Calculated properties

GaSn2Bi (space group R3m) | r²SCAN+rVV10 | mass density: 6.42 g/cm^3 | formation energy with respect to competing phases: 20 meV atom⁻¹ | E_coh per atom: 3.08 eV atom⁻¹ | total DOS at the Fermi energy: 0.06 per eV per atom
Ba2CdBi2 intermetallic (space group #36) | r²SCAN+rVV10 | E_f: -0.95 eV atom⁻¹
thallium hafnium selenide TlHfSe2 (space group #166) | r²SCAN+rVV10, from the Fermi surface | mean intraband plasma frequency: 3.97 eV
niobium cobalt nitride Nb4Co2N (space group #227) | r2SCAN | width of the hyperbolic energy window: 0.00 eV | CIELAB chroma C*ab: 4 | L* value: 78.2 | CIELAB red–green component: 3 | colour coordinate b*: 3 | smallest principal plasma frequency ħω_p: 1.54 eV
Sr2OTe (space group #129) | HSEsol | E_f: -2.42 eV atom⁻¹
Pr3O4I (space group #63) | HSE06 (remark: 4f levels left out) | calculated bandgap: 5.33 eV
CuAl2-type Zr2Ni | r²SCAN, with independent particles | optical constant k of the film at 193 nm: 2.23 | film RI at 193 nm: 1.14 | film thickness required to reach an optical density of 3 at 193 nm: 50 nm
anti-CdI2-type Ag2F | r2SCAN | E_f: -0.85 eV atom⁻¹ [experiment: formation enthalpy = -50.3 kcal/mol]